HSE06 on r2SCAN geometries run on amorphous In-Ga-Zn oxide (In:Ga:Zn = 2:3:1), Ga atom (bonded to 6 O at 1.92 to 2.09 Å), defect-free, quenched sample 4 (remark: such values missed their lab check; a learned potential made the glass) finished: ⁷¹Ga quadrupolar coupling constant C_Q = -11.7 MHz